Simulation summary

DFT-PBE gives Ba2O6TiZr (P4mm, no. 99) (biaxially strained by -1.2% in the (001) plane) an energy relative to the unstrained structure of 3.212 meV atom⁻¹ and a mean in-plane normal stress in the tension-positive convention of -2.861 GPa.
rigid-ion Morse (force field) gives Ge3O8Si (Immm, no. 71) (biaxially strained by -3% in the (001) plane) an energy relative to the unstrained structure of 37.15 meV atom⁻¹ and a mean in-plane normal stress in the tension-positive convention of -22.93 GPa.
DFT-PBEsol gives Ge5N8Si (R-3m, no. 166) (+2% equibiaxial strain in (10-10), other strain components zero) an energy relative to the unstrained structure of 13.98 meV atom⁻¹ and a mean in-plane normal stress in the tension-positive convention of 11.35 GPa.
MACE-MPA-0 (machine-learned potential) gives Ba2CuO5Tl (P4/mmm, no. 123) (biaxially strained by +3% in the (001) plane) an energy relative to the unstrained structure of 12.50 meV atom⁻¹ and a mean in-plane normal stress in the tension-positive convention of 3.880 GPa.
MACE-MPA-0 (machine-learned potential) predicts that CeRhIn5 (P4/mmm) (-2.4% biaxial strain in the (001) plane) has an energy relative to the unstrained structure of 10.99 meV atom⁻¹ and a mean in-plane normal stress in the tension-positive convention of -3.179 GPa.
PET-OMAD-S (machine-learned potential) gives GeSi3Sn4 (Pm, no. 6) (uniaxial [010] strain of -1%) an energy relative to the unstrained structure of 0.575 meV atom⁻¹ and a uniaxial stress (tension positive) of -0.663 GPa.
DFT-PBEsol predicts that Pb6S5Se (C2/m, no. 12) (+3% equibiaxial strain in (100), other strain components zero) has an energy relative to the unstrained structure of 18.50 meV atom⁻¹ and a mean in-plane normal stress in the tension-positive convention of 3.583 GPa.
PET-OMat-S (machine-learned potential) predicts that ditantalum pentoxide (Ta2O5) (Pmm2, no. 25) (uniaxial [001] strain of +1%) has an energy relative to the unstrained structure of 1.079 meV atom⁻¹ and a uniaxial stress (tension positive) of 2.715 GPa.
DFT (LDA) gives yttrium orthoniobate (YNbO4) (P21/c, no. 14) (-1.5% equibiaxial strain in (100), other strain components zero) an energy relative to the unstrained structure of 7.433 meV atom⁻¹ and a mean in-plane normal stress in the tension-positive convention of -6.105 GPa.
PET-OMAD-S (machine-learned potential) gives Hf2RuNi (P4/mmm) (+2% biaxial strain in the (001) plane, other dimensions held) an energy relative to the unstrained structure of 14.81 meV atom⁻¹ and a mean in-plane normal stress in the tension-positive convention of 7.059 GPa.
PET-MAD-S 1.6 (machine-learned potential) gives Ba2NbO6Zr (P4/mmm, no. 123) (uniaxial [001] strain of -4.5%) an energy relative to the unstrained structure of 30.35 meV atom⁻¹ and a uniaxial stress (tension positive) of -16.22 GPa.
DFT-PBE predicts that CaGa4O7 (C2/c, no. 15) (uniaxial [001] strain of -3%, laterally clamped) has an energy relative to the unstrained structure of 7.687 meV atom⁻¹ and a uniaxial stress (tension positive) of -5.551 GPa.
EAM (force field) predicts that antifluorite dimagnesium plumbide (uniaxial [001] strain of +3%) has an energy relative to the unstrained structure of -0.509 meV atom⁻¹ and a uniaxial stress (tension positive) of -0.201 GPa.
PBE+U gives tausonite (strontium titanium trioxide) (biaxially strained by +0.8% in the (001) plane) an energy relative to the unstrained structure of 1.702 meV atom⁻¹ and a mean in-plane normal stress in the tension-positive convention of 2.617 GPa.
PET-OMat-S (machine-learned potential) gives HfNiSi4Ti2 (Pm, no. 6) (biaxially strained by -2% in the (010) plane) an energy relative to the unstrained structure of 8.609 meV atom⁻¹ and a mean in-plane normal stress in the tension-positive convention of -4.789 GPa.
MACE-MPA-0 (machine-learned potential) predicts that Ba2NbO6Sn (P4/mmm, no. 123) (biaxially strained by -1.5% in the (001) plane) has an energy relative to the unstrained structure of 5.503 meV atom⁻¹ and a mean in-plane normal stress in the tension-positive convention of -4.117 GPa.